Computed values

Formula  Symmetry  Case  Functional  Remark  Result
BaNiIn  P63/mmc  -  hybrid DFT (HSE06)  -  electronic DOS in a window of about ±0.2 eV centered on the Fermi energy 0.650 states/eV per atom
Ti3AlCN MAX phase  P-3m1, No. 164  -  DFT (PBEsol)  -  enthalpy of formation -1.17 eV atom⁻¹
HgTl  Pm-3m  -  LDA (VWN)  -  computed bandgap 0.00 eV
Sc2SbSe  P4/mmm, No. 123  -  DFT (LDA)  -  enthalpy of formation -1.36 eV atom⁻¹
YNiC2  Amm2  -  DFT (PBEsol)  -  volume 11.8 Å³ per atom
ScCuPtSn  F-43m, No. 216  -  r2SCAN+rVV10  -  electronic DOS in a window of about ±0.2 eV centered on the Fermi energy 0.323 states/eV per atom; mean carrier speed at the Fermi energy 5.329 10⁵ m/s
Ge3SSeTe4  P3m1  -  rev-vdW-DF2  -  volume 27.0 Å³ per atom
BaMgF2  R-3m  -  DFT (LDA)  -  volume 22.3 Å³ per atom
SnSi2P3  P1, No. 1  -  r2SCAN+D3(BJ)  doubtful  CBM effective mass 0.29 m₀
ilmenite-type ZnSiO3  R-3, No. 148  external pressure of 10 GPa  DFT (r2SCAN)  -  static dielectric constant ε0 10.9
HfPtPdCu  I-4m2, No. 119  -  DFT (r2SCAN)  -  lattice parameter a 3.986 Å; c-axis lattice parameter 7.731 Å; theoretical density 14.69 g cm⁻³; mean nearest-neighbour (NN) spacing 2.776 Å; distance from platinum to the closest atom in its first coordination shell 2.776 Å; longest Pt–neighbour distance in the first coordination sphere 2.819 Å
InGaBAlP4  Pm, No. 6  -2.4% uniaxial deformation along [001]  DFT (r2SCAN)  -  strain energy Es 5.516 meV/atom; stress along the uniaxial loading direction (positive for tension) -3.765 GPa